First-principles data

[r²SCAN] VRbBr₆ (space group C2/m): lowest optical phonon at the zone centre (negative if imaginary) = 29.69 cm⁻¹
[GFN1-xTB (tight binding)] Al₂In₂PAs₃ (space group R3m), +3.38% shear strain between [1-100] and [11-20]: lowest optical phonon at the zone centre (negative if imaginary) = 16.90 cm⁻¹
[BEEF-vdW] Al₂PtIr (space group Cmme): lowest optical phonon at the zone centre (negative if imaginary) = 27.20 cm⁻¹
[PET-MAD-S 1.6 (machine-learned potential)] Bi₂K₅Cs (space group P3m1): lowest optical phonon at the zone centre (negative if imaginary) = 28.98 cm⁻¹
[GGA-PBEsol] Ag2NaLiZn2Se4 (space group C222): lowest optical phonon at the zone centre (negative if imaginary) = -30.40 cm⁻¹
[r²SCAN] SnPb₂MgTe₄ (space group P2/m): lowest optical phonon at the zone centre (negative if imaginary) = 29.89 cm⁻¹
[r²SCAN] IrLiTl₂Cl₆ (space group I4/m): lowest optical phonon at the zone centre (negative if imaginary) = -48.43 cm⁻¹, mean electronic relative permittivity = 4.160, long-wavelength refractive index (mean over directions) = 2.040
[r²SCAN] Al₂O₃ (space group Cmc2₁), +3% biaxial strain in the (001) plane: lowest optical phonon at the zone centre (negative if imaginary) = 180.7 cm⁻¹, mean lattice thermal conductivity at 300 K = 44.43 W/(m K), mean lattice thermal conductivity at 300 K with a single isotope of each element = 44.52 W/(m K) [measured: unstrained Al2O3 (hexagonal, R-3c): thermal conductivity = 30 W/(m K)]